Calculated properties

formula	symmetry	case	theory	work function φ [eV]	lab value
WC-type NbN	P-6m2	(11-20) surface, 5.9 Å film	PBE	3.57	NbN (phase not stated): work function = 3.92 eV
(100) Au3In surface	I4/mmm	8.3 Å slab	revPBE	4.48	-
(100) ScTaB2 surface	Pmn21	9.4 Å slab	PBE	3.59	-
(10-10) Ti4Al2CN surface	P-3m1	10.5 Å slab	PBEsol	3.25	-
(100) tetragonal tungsten silicide surface	-	4.8 Å slab	optB88-vdW	4.92	WSi2 (I4/mmm): work function = 4.62 eV
(010) Sc3CoC4 surface	Immm	8.6 Å slab	PBEsol	4.11	-
(010) orthorhombic tungsten diphosphide surface	-	16.8 Å slab	PBE	4.92	-
Cu (copper)	-	(001) facet, 10.7 Å slab	revPBE	4.39	work function = 4.6 eV (single crystal, (001) face)